DFT results

Task: estimate the r²SCAN result for Nb<sub>3</sub>GaCN (space group P-3m1).
Answer: volume-normalised absorption cross-section of a small spherical particle in water over 400–700 nm 13 μm²/μm³ and volume-normalised absorption cross-section of a small spherical particle in water over 700–1350 nm 3.8 μm²/μm³

Q: What does r²SCAN give for La<sub>6</sub>Sn<sub>2</sub>CN (space group Fm-3m)?
A: The volume-normalised absorption cross-section of a small spherical particle in water over 400–700 nm is 16 μm²/μm³ and the volume-normalised absorption cross-section of a small spherical particle in water over 700–1350 nm is 8.7 μm²/μm³.

Task: estimate the r²SCAN result for Eu2Rh5B4 (space group Fmmm).
Answer: volume-normalised absorption cross-section of a small spherical particle in water over 400–700 nm 18 μm²/μm³ and volume-normalised absorption cross-section of a small spherical particle in water over 700–1350 nm 4.5 μm²/μm³

Task: estimate the r²SCAN result for ZrPd<sub>2</sub>In<sub>2</sub> (space group Pmmn).
Answer: volume-normalised absorption cross-section of a small spherical particle in water over 400–700 nm 16 μm²/μm³ and volume-normalised absorption cross-section of a small spherical particle in water over 700–1350 nm 5.6 μm²/μm³

Q: What does r²SCAN give for SrAu<sub>5</sub>Al<sub>3</sub> (space group Cmcm)?
A: The volume-normalised absorption cross-section of a small spherical particle in water over 400–700 nm is 21 μm²/μm³ and the volume-normalised absorption cross-section of a small spherical particle in water over 700–1350 nm is 3.9 μm²/μm³.

Task: estimate the r²SCAN result for Ca<sub>5</sub>Mg<sub>2</sub>Ga (space group Pbam).
Answer: volume-normalised absorption cross-section of a small spherical particle in water over 400–700 nm 48 μm²/μm³ and volume-normalised absorption cross-section of a small spherical particle in water over 700–1350 nm 5.2 μm²/μm³

Task: estimate the r²SCAN result for AcRh2Si (space group Cmcm).
Answer: volume-normalised absorption cross-section of a small spherical particle in water over 400–700 nm 15 μm²/μm³ and volume-normalised absorption cross-section of a small spherical particle in water over 700–1350 nm 4.8 μm²/μm³

Q: What does r²SCAN give for BaAu<sub>2</sub>GaGe (space group P4/nmm)?
A: The volume-normalised absorption cross-section of a small spherical particle in water over 400–700 nm is 22 μm²/μm³ and the volume-normalised absorption cross-section of a small spherical particle in water over 700–1350 nm is 6.5 μm²/μm³.

Q: What does r²SCAN give for Y<sub>5</sub>Rh<sub>4</sub>Sn (space group P4/mmm)?
A: The volume-normalised absorption cross-section of a small spherical particle in water over 400–700 nm is 20 μm²/μm³ and the volume-normalised absorption cross-section of a small spherical particle in water over 700–1350 nm is 5.9 μm²/μm³.

Task: estimate the r²SCAN result for Ag<sub>12</sub>TeO<sub>7</sub> (space group R-3).
Answer: volume-normalised absorption cross-section of a small spherical particle in water over 400–700 nm 18 μm²/μm³ and volume-normalised absorption cross-section of a small spherical particle in water over 700–1350 nm 11 μm²/μm³

Task: estimate the r2SCAN+rVV10 result for CaHfBi (space group P4/nmm).
Answer: volume-normalised absorption cross-section of a small spherical particle in water over 400–700 nm 13 μm²/μm³ and volume-normalised absorption cross-section of a small spherical particle in water over 700–1350 nm 4.0 μm²/μm³

Q: What does r²SCAN give for Ba<sub>2</sub>In<sub>4</sub>Sn<sub>3</sub>Ge (space group P-4m2)?
A: The volume-normalised absorption cross-section of a small spherical particle in water over 400–700 nm is 12 μm²/μm³ and the volume-normalised absorption cross-section of a small spherical particle in water over 700–1350 nm is 5.1 μm²/μm³.

Task: estimate the r²SCAN result for Ti4ZnGa3 (space group Fmmm).
Answer: volume-normalised absorption cross-section of a small spherical particle in water over 400–700 nm 16 μm²/μm³ and volume-normalised absorption cross-section of a small spherical particle in water over 700–1350 nm 6.7 μm²/μm³

Task: estimate the r²SCAN result for Hf<sub>6</sub>ZrIn (space group Amm2).
Answer: volume-normalised absorption cross-section of a small spherical particle in water over 400–700 nm 17 μm²/μm³ and volume-normalised absorption cross-section of a small spherical particle in water over 700–1350 nm 4.7 μm²/μm³

Q: What does r²SCAN give for Mg<sub>3</sub>Ga<sub>12</sub>Al (space group P4/mmm)?
A: The volume-normalised absorption cross-section of a small spherical particle in water over 400–700 nm is 2.9 μm²/μm³ and the volume-normalised absorption cross-section of a small spherical particle in water over 700–1350 nm is 0.69 μm²/μm³.

Task: estimate the r²SCAN result for Rh<sub>5</sub>PdAl<sub>4</sub> (space group P4/mmm).
Answer: volume-normalised absorption cross-section of a small spherical particle in water over 400–700 nm 18 μm²/μm³ and volume-normalised absorption cross-section of a small spherical particle in water over 700–1350 nm 5.2 μm²/μm³

Task: estimate the r²SCAN result for Au<sub>6</sub>InSb (space group P4/mmm).
Answer: volume-normalised absorption cross-section of a small spherical particle in water over 400–700 nm 17 μm²/μm³ and volume-normalised absorption cross-section of a small spherical particle in water over 700–1350 nm 2.8 μm²/μm³

Q: What does r²SCAN give for MnNi<sub>4</sub>Pt (space group Cmmm)?
A: The volume-normalised absorption cross-section of a small spherical particle in water over 400–700 nm is 14 μm²/μm³ and the volume-normalised absorption cross-section of a small spherical particle in water over 700–1350 nm is 4.0 μm²/μm³.

Q: What does r2SCAN+rVV10 give for BaCuSnSb (space group Cmcm)?
A: The volume-normalised absorption cross-section of a small spherical particle in water over 400–700 nm is 20 μm²/μm³ and the volume-normalised absorption cross-section of a small spherical particle in water over 700–1350 nm is 6.6 μm²/μm³.

Task: estimate the r²SCAN result for La<sub>3</sub>Pd<sub>4</sub>Si<sub>2</sub> (space group C2/m).
Answer: volume-normalised absorption cross-section of a small spherical particle in water over 400–700 nm 21 μm²/μm³ and volume-normalised absorption cross-section of a small spherical particle in water over 700–1350 nm 5.7 μm²/μm³

Task: estimate the r²SCAN result for HfNiRhIn (space group F-43m).
Answer: volume-normalised absorption cross-section of a small spherical particle in water over 400–700 nm 14 μm²/μm³ and volume-normalised absorption cross-section of a small spherical particle in water over 700–1350 nm 8.0 μm²/μm³

Q: What does r²SCAN give for Mg<sub>2</sub>NiGa<sub>8</sub> (space group P4/mmm)?
A: The volume-normalised absorption cross-section of a small spherical particle in water over 400–700 nm is 6.7 μm²/μm³ and the volume-normalised absorption cross-section of a small spherical particle in water over 700–1350 nm is 1.9 μm²/μm³.

Task: estimate the r²SCAN result for Pd<sub>8</sub>SbP<sub>2</sub> (space group C2/m).
Answer: volume-normalised absorption cross-section of a small spherical particle in water over 400–700 nm 20 μm²/μm³ and volume-normalised absorption cross-section of a small spherical particle in water over 700–1350 nm 5.2 μm²/μm³

Q: What does r²SCAN give for Sr<sub>2</sub>YPd<sub>4</sub>Sb<sub>3</sub> (space group P-4m2)?
A: The volume-normalised absorption cross-section of a small spherical particle in water over 400–700 nm is 19 μm²/μm³ and the volume-normalised absorption cross-section of a small spherical particle in water over 700–1350 nm is 8.3 μm²/μm³.